DFT results

1. monoclinic Al3In3SbAs4P (space group No. 8): PBEsol hole eff. mass (directional harmonic avg.) 0.172 m₀, Hill shear modulus 31.24 GPa, isotropic Young's modulus in the Voigt–Reuss–Hill (VRH) scheme 80.32 GPa, maximum phonon frequency at Γ (simulation cell) 400.8 cm-1, mixing energy relative to In6SbAs4P and Al6SbAs4P in the Cm structure 2.715 meV/atom, VRH Poisson's ratio 0.285
2. orthorhombic scandium aluminum indium nitride Sc2AlInN4 (space group No. 47): LDA average distance d_avg from Al to the 6 nearest atoms 2.110 Å
3. (100)-oriented tetragonal gallium(III) antimonide surface (space group No. 119), 8.3 Å film: r²SCAN electronic density of states near the Fermi level (within about 0.2 eV) 0.356 states/eV per atom
4. monoclinic mercury zinc telluride Hg2ZnTe3 (space group No. 5): r²SCAN calculated widest band gap in the vicinity of the Fermi level 0.818 eV, calculated highest occupied to lowest unoccupied eigenvalue gap 0.818 eV
5. monoclinic W2S3Se (space group No. 8), isolated sheet, 3 layers: LDA (remark: doubtful) electron affinity χ 5.08 eV
6. rhombohedral B5P3As2 (space group No. 160), point defect B(i)×, 40-atom cell: vdW-DF-cx calculated highest occupied to lowest unoccupied eigenvalue gap 0.000 eV
7. aluminium arsenide: r²SCAN calculated band gap 1.81 eV; vs experimental value: band gap = 2.17 eV (298 K)
8. perovskite potassium trifluoromagnesate, point defect V(K)×, 40-atom cell, from the pure elements: r²SCAN E_form 7.34 eV
9. WMoO2S2 (space group P-6m2), In substituting for Mo, under -1% of biaxial strain in the (0001) plane (on the ordered crystal's own axes), 1 in 4: PBE+D3(BJ) a-axis lattice constant 2.939 Å, c lattice constant 11.20 Å, average distance from the dopant site to its 6 nearest neighbors 2.195 Å, per-atom volume change ΔV/V0 -0.897 %
10. rhombohedral indium gallium aluminum arsenide InGa2Al2As5 (space group No. 160): PET-OMat-S (machine-learned potential) Hill shear modulus 34.73 GPa, isotropic Young's modulus in the Voigt–Reuss–Hill (VRH) scheme 87.20 GPa, elastic constant C11 110.9 GPa, elastic constant C12 36.26 GPa, elastic constant C13 29.51 GPa, elastic constant C33 121.9 GPa
11. (100)-oriented orthorhombic Ti2CSi surface (space group No. 44), 4.4 Å film: PBEsol average nearest-neighbor distance 2.099 Å, distance between the top and bottom atomic planes of the slab 3.276 Å, shortest interatomic contact 1.924 Å
12. NbC (space group F-43m), (110) surface, 6.8 Å film: PBE work function φ 3.93 eV; vs experimental value: NbC (Fm-3m): work function = 4.02 eV (298 K)
13. (001)-oriented cubic strontium disilicide surface (space group No. 212), 6.5 Å film: r²SCAN surface formation energy 0.92 J m⁻²
14. tungsten(IV) telluride, point defect In(W) in a sheet, 8.33% In: LDA M_tot per cell 0.992 μB, maximum local spin moment 0.084 μB
15. dicadmium stannate, (010) slab, about 10 Å thick: PBEsol+U electron affinity χ 5.26 eV
16. CaMgRh4O8 (space group F-43m): PBE formation energy -1.34 eV atom⁻¹
17. tetragonal CeCu2SiGe (space group No. 107): r²SCAN electronic density of states near the Fermi level (within about 0.4 eV) 0.494 states/eV per atom, spin polarization ratio near the Fermi energy 50.19 %, maximum local spin moment 0.831 μB
18. (11-20)-oriented rhombohedral Al2NP surface (space group No. 160), 3.4 Å film: PBEsol VBM depth below vacuum 5.92 eV
19. tetragonal SrZrO3 (space group I4/mcm): r²SCAN formation energy -3.59 eV atom⁻¹; vs experimental value: SrZrO3 (Pnma): formation enthalpy = -1767.3 kJ/mol (298 K)
20. (11-20)-oriented trigonal calcium nitride chloride surface (space group No. 164), 5.4 Å film: PBE average nearest-neighbor distance 2.386 Å, distance between the top and bottom atomic planes of the slab 3.823 Å, shortest interatomic contact 2.162 Å
21. δ-gallium monoselenide, point defect Si(Ga) (site 1 of 4), 12.5% Si: HSE06+D3(BJ) (remark: doubtful) M_tot per cell 0.251 μB, maximum local spin moment 0.063 μB
22. SrZnAlSi2 (space group P3m1): PBE lowest Γ-point phonon frequency excluding acoustic modes (imaginary reported as negative) 77.78 cm-1
23. trigonal zirconium tantalum carbide ZrTa2C3 (space group No. 164), point defect V(Ta)×, 24-atom cell: r²SCAN mean radial displacement of the defect's first coordination shell (positive outward) 0.074 Å, max. displacement of host atoms 0.082 Å
24. rock-salt LiBr (space group Fm-3m): PBEsol hole eff. mass (directional harmonic avg.) 1.086 m₀
25. trigonal Sn2GeSe6 (space group No. 162), isolated sheet, 2 layers: PBE+D3(BJ) average nearest-neighbor distance 2.621 Å, vertical distance between the top and bottom atoms 9.133 Å, mean interlayer distance 6.003 Å
26. (11-20)-oriented rhombohedral lanthanum scandium aluminum oxide La2ScAlO6 surface (space group No. 148), 8.3 Å film: PBEsol VBM depth below vacuum 5.91 eV
27. orthorhombic MgZnSiO4 (space group No. 74): PBE formation energy -2.34 eV atom⁻¹
28. Ca2SnGe (space group Amm2), (010) surface, 4.6 Å film: r²SCAN average nearest-neighbor distance 2.891 Å, distance between the top and bottom atomic planes of the slab 3.888 Å, shortest interatomic contact 2.787 Å
29. WMo3S4Te4 (space group P3m1), Cl substituting for S (site 3 of 4), 1 in 16: LDA (remark: doubtful) M_tot per cell 0.147 μB, maximum local spin moment 0.043 μB
30. TiPt2S2Se4 (space group Cm): r2SCAN+D3(BJ) a-axis lattice constant 13.24 Å, length of lattice vector b 3.604 Å, c lattice constant 8.180 Å, volumetric mass density 7.207 g/cc, average nearest-neighbor distance 2.438 Å, lattice parameter β (conventional cell) 105.0 deg
31. (001)-oriented face-centered cubic technetium surface, 3.9 Å film: PBE+rVV10L electronic density of states near the Fermi level (within about 0.2 eV) 1.283 states/eV per atom
32. Ti3Ta3Al2C4 (space group P3m1): PET-OMAD-S (machine-learned potential) formation energy -0.76 eV atom⁻¹